Task: estimate the DFT (r2SCAN) result for Si (P6<sub>3</sub>/mmc) (hexagonal-diamond structure, in tension along [0001], other stresses relaxed).
Answer: shortest Si-Si distance (among the unstrained crystal's neighbours, at the highest stress) 2.38 Å and longest Si-Si distance (among the unstrained crystal's neighbours, at the highest stress) 2.77 Å